Simulation summary

[r2SCAN+SOC] tetragonal BaRuP (P4/nmm), (101) face, 11.2 Å thin film: computed E_gap = 0.0 eV
[DFT-LDA] tetragonal V2In (I4/mmm), (110) face, 4.5 Å thin film: work function φ = 4.8 eV